* rhombohedral Rh$_4$Zn$_3$In (space group #166): r2SCAN meta-GGA ε$_2$^inter(3 eV) 10, ε$_2$^inter(5 eV) 4.0
* triclinic Na$_2$AgSrF$_8$ (space group #2): r2SCAN meta-GGA energy above hull (E$_{hull}$) 53 meV atom⁻¹, cohesive energy 3.60 eV per atom, density 3.90 g/cm3
* La3Rh7P2 (space group Cmmm): r2SCAN meta-GGA La 5d orbital occupancy per atom 2.1, band center ε_5d − E$_F$ of occupied La states -2.72 eV, La 4f orbital occupancy per atom 0.2, band center ε_4f − E$_F$ of occupied La states -1.90 eV, Rh 4d orbital occupancy per atom 8.3, band center ε_4d − E$_F$ of occupied Rh states -2.38 eV
* BaMg3In9 (space group C2/m): r2SCAN meta-GGA avg. Bader charge (Ba) 1.21 e, avg. Bader charge (Mg) 1.42 e, avg. Bader charge (In) -0.61 e